We ran HSE06 with spin-orbit coupling on WGa4O6Se2 (Pm, no. 6) and found that its bandgap calculated using HSE06 with SOC is 1.63 eV, its HSE06 spin-splitting energy ΔE at the VBM is 532 meV, its spin splitting at the bottom of the conduction band with the HSE06 hybrid functional is 230 meV, its valley splitting energy at the top of the valence band with the HSE06 hybrid functional is 532 meV and its difference between the minimum direct gap and the fundamental gap (HSE06+SOC) is 0.03 eV.
When Ge3As2Te6 (Cm) is calculated with HSE06 with spin-orbit coupling, the bandgap calculated using HSE06 with SOC is 0.37 eV, the HSE06 spin-splitting energy ΔE at the VBM is 82 meV, the spin splitting at the bottom of the conduction band with the HSE06 hybrid functional is 98 meV, the linear spin-splitting coefficient at the conduction band minimum (HSE06) is 1.67 eV Å, the proportion of Rashba-type spin texture at the CB edge calculated with HSE06 is 49 % and the single-axis share of the spin texture at the conduction band minimum in HSE06 is 98 %.
When Ba3BiC3H3TeIF6 (P3, no. 143) is calculated with HSE06 with spin-orbit coupling, the bandgap calculated using HSE06 with SOC is 0.44 eV, the HSE06 spin-splitting energy ΔE at the VBM is 146 meV, the coefficient of the k-linear term in the valence-band-edge spin splitting calculated with HSE06 is 0.00 eV Å, the Rashba character of the spin texture around the valence band maximum in HSE06 is 0.00 %, the spin splitting at the bottom of the conduction band with the HSE06 hybrid functional is 240 meV and the linear spin-splitting coefficient at the conduction band minimum (HSE06) is 2.36 eV Å.
When BiCdBaCs2As (Pmc2_1, no. 26) is calculated with HSE06 with spin-orbit coupling, the bandgap calculated using HSE06 with SOC is 0.38 eV, the HSE06 spin-splitting energy ΔE at the VBM is 65 meV, the coefficient of the k-linear term in the valence-band-edge spin splitting calculated with HSE06 is 1.99 eV Å, the Rashba character of the spin texture around the valence band maximum in HSE06 is 50 %, the fraction of the valence-band-edge spin texture along a single axis (HSE06) is 100 % and the overall proportion of VBM spin polarization along one axis from HSE06 is 100 %.
When Ag2Bi2WO7 (Cc) is calculated with HSE06 with spin-orbit coupling, the bandgap calculated using HSE06 with SOC is 2.52 eV, the HSE06 spin-splitting energy ΔE at the VBM is 25 meV, the coefficient of the k-linear term in the valence-band-edge spin splitting calculated with HSE06 is 0.26 eV Å, the Rashba character of the spin texture around the valence band maximum in HSE06 is 55 %, the fraction of the valence-band-edge spin texture along a single axis (HSE06) is 98 % and the overall proportion of VBM spin polarization along one axis from HSE06 is 98 %.
When GaHgAgTe3 (Cm, no. 8) is calculated with HSE06 with spin-orbit coupling, the bandgap calculated using HSE06 with SOC is 0.18 eV, the HSE06 spin-splitting energy ΔE at the VBM is 48 meV, the coefficient of the k-linear term in the valence-band-edge spin splitting calculated with HSE06 is 2.28 eV Å, the Rashba character of the spin texture around the valence band maximum in HSE06 is 82 %, the fraction of the valence-band-edge spin texture along a single axis (HSE06) is 88 % and the overall proportion of VBM spin polarization along one axis from HSE06 is 77 %.
When SrPb2BiAuS5 (Cm) is calculated with HSE06 with spin-orbit coupling, the bandgap calculated using HSE06 with SOC is 1.05 eV, the HSE06 spin-splitting energy ΔE at the VBM is 68 meV, the spin splitting at the bottom of the conduction band with the HSE06 hybrid functional is 120 meV, the linear spin-splitting coefficient at the conduction band minimum (HSE06) is 1.50 eV Å, the proportion of Rashba-type spin texture at the CB edge calculated with HSE06 is 75 % and the single-axis share of the spin texture at the conduction band minimum in HSE06 is 91 %.
When BiPbAsS (R3m, no. 160) is calculated with HSE06 with spin-orbit coupling, the bandgap calculated using HSE06 with SOC is 0.00 eV.
We ran HSE06 with spin-orbit coupling on Cs4Ba3BiC4O12SeF3 (Pmm2, no. 25) and found that its bandgap calculated using HSE06 with SOC is 0.15 eV, its HSE06 spin-splitting energy ΔE at the VBM is 283 meV, its coefficient of the k-linear term in the valence-band-edge spin splitting calculated with HSE06 is 7.75 eV Å, its Rashba character of the spin texture around the valence band maximum in HSE06 is 55 %, its fraction of the valence-band-edge spin texture along a single axis (HSE06) is 100 % and its overall proportion of VBM spin polarization along one axis from HSE06 is 100 %.